{"formula": "HfZrO4", "sg": "P21", "case": "Ce on Zr's site, an ordered alloy", "xc": "r2SCAN with HSE06 band edges", "remark": "such peaks were too low in GaN; not checked against measurements", "photoluminescence peak energy for radiative recombination of a valence-band hole with the defect in charge state -1 [eV]": 2.84}